Calculated properties

When Zn2SeCl2 (space group I-4m2) is calculated with r2SCAN+D4, the crystallographic density Dx is 3.94 g/cm³ and the signed distance to the hull of all other phases (positive above) is 26 meV/atom. When LiAg2IBr2 (space group I-4m2) is calculated with r2SCAN+rVV10, the formation energy per atom is -0.8 eV atom⁻¹. We ran r2SCAN on Y2Rh5Zn2 (space group R-3m) and found that its V/N is 17 Å³ per atom. We ran PBEsol on SrBrCl (space group P4/nmm) and found that its optical permittivity ε_opt is 3.58, its lowest Γ-point optical vibrational wavenumber is 43 1/cm, its frequency of the highest optical mode at the Γ point (LO–TO splitting included) is 243 1/cm and its mean infrared-active phonon frequency is 48 1/cm.